Computed values

compound & symmetry & theory & result \\
\hline
rhombohedral Mn$_{3}$WO$_{6}$ (manganese tungsten oxide) & R$\bar{3}$ & r²SCAN+U & minimum optical phonon frequency at q = 0 75 cm⁻¹ \\
tetragonal Ag$_{2}$CdSiTe$_{4}$ & I$\bar{4}$2m & r²SCAN+rVV10 & minimum optical phonon frequency at q = 0 25 cm⁻¹; ω$_{max}$(Γ) with LO–TO splitting 359 cm⁻¹; largest principal static dielectric constant 12.1 \\
monoclinic Zr$_{6}$N$_{5}$ (zirconium nitride) & C2/m & r2SCAN & minimum optical phonon frequency at q = 0 166 cm⁻¹; maximum zone-center phonon frequency without the nonanalytic correction 533 cm⁻¹ \\
calcite-type vanadium(III) borate & - & r²SCAN+U & minimum optical phonon frequency at q = 0 249 cm⁻¹ \\